Simulation summary

r2SCAN meta-GGA run on ordered ScSe0.25S0.75 (Pm-3m), titanium dopant on a scandium site (Ti_Sc) (next to 6 S), 1/16 substitution finished: average DOS within approximately ±0.4 eV of the Fermi level = 0.603 states/eV per atom
DFT (PBEsol) run on Ag2Pd7Sr3 (C2/m) finished: average DOS within approximately ±0.4 eV of the Fermi level = 0.437 states/eV per atom
DFT (PBEsol) run on Y3AsTe2 (P-3m1), neutral missing tellurium atom (v_Te), simulation box of 54 atoms finished: average DOS within approximately ±0.4 eV of the Fermi level = 0.477 states/eV per atom
r2SCAN meta-GGA run on inverse Heusler GaCoMn2, aluminum dopant on a cobalt site (Al_Co), 1/8 substitution finished: average DOS within approximately ±0.4 eV of the Fermi level = 0.401 states/eV per atom, spin polarization near EF = -9.19 %, net spin magnetization integrated over the cell = 67.72 μ_B, highest spin moment of any atom = 3.834 μ_B
DFT (PBEsol) run on Al5Co2Ti (I4/mmm), neutral missing aluminum atom (v_Al) (13-fold site), simulation box of 32 atoms finished: average DOS within approximately ±0.4 eV of the Fermi level = 0.609 states/eV per atom
HSE06 hybrid DFT run on SrCaAuSi3 (Fmmm) finished: average DOS within approximately ±0.4 eV of the Fermi level = 0.144 states/eV per atom
r2SCAN meta-GGA run on Sn7Ru2La3 (P2/m), indium dopant on a tin site (In_Sn) (site 3 of 4), 1/14 substitution finished: average DOS within approximately ±0.4 eV of the Fermi level = 0.599 states/eV per atom
HSE06+D3(BJ) run on Hf2Zr2NbS10 (P-3m1), neutral Zr vacancy, 45-atom cell (remark: doubtful: the cells may differ in a second way, such as a distortion that only some of them made, so their differences needn't come from the stated change) finished: average DOS within approximately ±0.4 eV of the Fermi level = 0.050 states/eV per atom